Simulation summary

With HSE06 ΔSCF on r2SCAN+rVV10 geometries, we obtain for a surface O atom (bonded to 2 Hf, and to B of the adsorbate; 0.2 Å below the adsorbate-free surface's top heavy atom) beside reacted B2H6 (rearranged) on monoclinic HfO₂ with a fluorinated (001) face carrying bridging fluorine at an areal density of 7.6 nm⁻² (adsorbed at a surface density of 0.95 × 10¹⁴ per cm²) (remark: its lab check passed, but had no case like this; one of several forms of this termination; the surface is metastable, as it has a lower form; other products may be lower) a core-level O 1s binding energy (from the vacuum level of the adsorbate-free surface, calibrated to one measured line) of 537.06 eV and a core-level O 1s binding-energy shift (relative to the substrate's own line) of 0.58 eV.